Computed values

According to r2SCAN, the V_Co–Ar complex in CoSi₂ (Fm3̄m, No. 225) (nearest neighbors of Ar: 8 Si) has an Ar Bader charge of -0.22 e and a QTAIM atomic basin volume of Ar of 17.0 Å^3.
At the r²SCAN+rVV10 level, one Ar atom in amorphous MgSiO3 (at one cell's lowest site, centred 2.27 Å from the nearest atom of the undisturbed glass, closest contact Ar to O 2.66 Å, at rest) (remark: a learned potential made the glass) shows a net Bader charge of the argon atom of -0.03 e, a max. atomic displ. (host atoms) of 0.46 Å and a strain energy of the glass network of 0.33 eV.
According to r2SCAN, migration of the Ar interstitial in AlTi (P4/mmm, No. 123) (at the energy maximum along the 3D migration pathway, 3 Ti and 3 Al around Ar, host Al pushed off regular sites) (remark: run without spin, though r2SCAN would give the crystal moments) has an Ar Bader charge of -0.61 e and a QTAIM atomic basin volume of Ar of 15.8 Å^3.
According to r²SCAN+rVV10, one Ar atom in amorphous ZrSiO4 (at one cell's lowest site, centred 2.78 Å from the nearest atom of the undisturbed glass, closest contact Ar to O 2.94 Å, at rest) (remark: a learned potential made the glass) has a net Bader charge of the argon atom of -0.01 e, a max. atomic displ. (host atoms) of 0.20 Å and a strain energy of the glass network of 0.06 eV.
According to r²SCAN+rVV10, one Ar atom in Sc₂O₃ (amorphous) (at one cell's bottleneck, in a ring of 4 Sc and 4 O atoms, centred 1.15 Å from the nearest atom of the undisturbed glass, closest contact Ar to O 2.44 Å, at the transition state) (remark: a learned potential made the glass; bonds of the glass change; a lower path may be missing) has a net Bader charge of the argon atom of -0.05 e, a max. atomic displ. (host atoms) of 1.54 Å, a strain energy of the glass network of 2.63 eV and a residual network strain energy once the penetrant is removed of 0.08 eV.
According to r2SCAN, an additional Ar atom in a-Ti₃₅Al₁₅N₅₀ (in one cell, at the most stable site, with nearby atoms Ti 2.57, Ti 2.58, Ti 2.58, N 2.69, Al 2.71, N 2.72, N 2.83, N 2.83, N 2.85, Ti 3.01, Ti 3.06, Ti 3.16 Å away) (remark: a most stable site has a host atom moved to another place, and a lower one may have been missed; a learned potential made the glass) has a net Bader charge of the argon atom of -0.14 e, an approximate V̄_Ar per atom of 19.2 Å^3, a ΔM on Ar incorporation of 0.02 μB and a maximum host-atom displacement (N atom) of 2.36 Å.